Compound; Space group; Case; Method; Magnetic moment [μB per atom]
LaFe₂Si; P6₃/mmc, no. 194; -; optPBE-vdW; 0.61
RhNi₇; Fm3̄m, no. 225; -0.8% biaxial strain in the (001) plane; LDA; 0.56